Computed values

## Si at the Σ19 (331)[1-10] symmetric tilt grain boundary in fcc Al, substituting on the most open Al site, one solute atom per 0.87 nm²
DFT (r2SCAN) results
remark: this method missed its lab check
segregation energy relative to a substitutional site in bulk Al (negative = favorable segregation): 0.06 eV

## (-111)-oriented HfF4 surface, reaction Hf* + 4 F* + 3 Ga(NMe2)3(g) → Hf vacancy + HfF(NMe2)3(g) + 3 GaF(NMe2)2(g) at a top Hf atom (originally bonded to 6 F), 1.78 nm² cell
rev-vdW-DF2//r2SCAN+rVV10 results
remark: r2SCAN+rVV10 missed its lab check on which materials etch
overall reaction energy, normalised to the number of atoms removed: 3.57 eV

## aqueous cleavage of the Si-C bond of Si(OH)F2-CH2SiH3 (a cluster model of SiC or SiCO) by water (helped by ethylenediamine), 3 further explicit waters, etchant at 1 mol/L, associative path
PBE0-D3(BJ)/SMD//B3LYP-D4 results
remark: this method missed its lab check
effective activation Gibbs energy at 25 °C (maximum rise above the lowest preceding minimum, reactants included): 131.2 kJ mol⁻¹
base-10 logarithm of the per-bond Eyring rate in s⁻¹ at 25 °C and an etchant concentration of 1 mol L⁻¹: -10.2

## m-hafnium oxide, lanthanum at the hafnium position neighboring tungsten at the hafnium position, charge -2, spin 3/2, about C1 symmetry, nucleus: O with 1 Hf at 2.02 Å, 1 W at 2.03 Å and 1 La at 2.24 Å, 2.03 Å from the atom with the most spin
r2SCAN on HSE06 geometries results
remark: in a test radical the isotropic part was over 25% off the all-electron value
isotropic ¹⁷O HFCC: -1.99 MHz
¹⁷O anisotropic HFCC A_aniso (A∥ = A_iso + 2A_aniso): 1.61 MHz

## C on O's site with added H near the interface of amorphous SiO2 on β-Ga2O3(-201), 3.2 Å into the β-Ga2O3 from interface 1
DFT (r2SCAN) results
remark: one site in one model; includes a wider rearrangement of the stack; an unsure charge correction; the passivant doesn't stay bonded at the defect; its depth differs with its charge; not checked against measurements
binding energy E_b referenced to an isolated H atom, positive for a bound state, with the defect charge unchanged at +5: 4.74 eV
binding energy (positive if bound) relative to a free H atom (Fermi level at mid-gap of β-Ga2O3): 4.62 eV

## GaN (P63mc), interstitial N at the threading mixed (a+c) dislocation, Burgers vector 1/3⟨11-23⟩, line along [0001], glide plane (1-100), lowest core structure found, one defect per 10.4 Å of line
DFT (r2SCAN) results
remark: not checked against measurements; the charge correction is unsure
(+3/0) transition level above the bulk valence band maximum for the defect at the dislocation core: 1.02 eV
(0/-1) transition level above the bulk valence band maximum for the defect at the dislocation core: 1.42 eV

## WSe2 monolayer, one impact of a neutral 25 eV Ar atom, incident along the normal, on a line that passes 1.12 Å from Se at the top and 1.16 Å from W 1.7 Å below the top, slab at 0 K
RPBE molecular dynamics results
remark: not checked against measurements; one trajectory, not a mean
max. Ar depth relative to the highest host atom (positive below, negative above): -0.56 Å
highest recoil energy among substrate atoms: 5.86 eV

## monoclinic zirconia, aluminum at the zirconium position neighboring lanthanum at the zirconium position, charge -1, spin 1/2, about C1 symmetry, nucleus: Zr with 7 O at 2.03 to 2.36 Å, 2.15 Å from the atom with the most spin
DD-PBE0 on HSE06 geometries results
remark: this charge is never the stable one
C_Q(⁹¹Zr): -39.4 MHz
∫(ρ↑ − ρ↓) dV over the atom's Voronoi cell: -0.018 electrons